* thortveitite-type In2Ge2O7 (C2/m), +1.2% shear strain between [100] and [010]: MACE-MPA-0 (machine-learned potential) energy relative to the unstrained cell 0.279 meV/atom, shear stress 0.554 GPa
* MoAu3 (R-3m), on the lattice of MoPd3: LDA theoretical band gap 0.0 eV
* BaIrRhP₂ (I-4m2, #119): LDA volume 19 Å³ per atom
* Zr3RuAl3Sn2 (P-62m): HSE (remark: doubtful: it includes the strain energy of another functional's geometry) formation energy -0.6 eV per atom
* YScAg2Ge2 (P3m1): BEEF-vdW density of states within about 0.2 eV of the Fermi level 0.195 states/eV per atom
* CuSnF₆ (P-1, #2): CHGNet 0.3.0 (machine-learned potential) (remark: without LO-TO splitting) highest zone-center phonon 516 cm⁻¹
* PdPtAgZn (I4/mmm): LDA density of states within about 0.2 eV of the Fermi level 0.342 states/eV per atom
* RuCu₂ (P-3m1, #164): GGA-PBEsol (remark: without LO-TO splitting) highest zone-center phonon 246 cm⁻¹